* Au4Ag2Mg3 [C2/c]: DFT (r2SCAN) average Bader volume per Mg atom 5.8 Å³, average Bader volume per Ag atom 20.9 Å³, average Bader volume per Au atom 24.7 Å³
* C12H16F4O4 [P-1]: r2SCAN+rVV10 average Bader volume per C atom 6.7 Å³, average Bader volume per H atom 5.8 Å³, average Bader volume per O atom 15.6 Å³, average Bader volume per F atom 15.1 Å³
* Ga7AgEu2 [P-4m2]: DFT (r2SCAN) average Bader volume per Eu atom 20.7 Å³, average Bader volume per Ag atom 21.8 Å³, average Bader volume per Ga atom 19.8 Å³
* Ti6Co5 [Cmmm]: DFT (r2SCAN) average Bader volume per Ti atom 10.7 Å³, average Bader volume per Co atom 18.0 Å³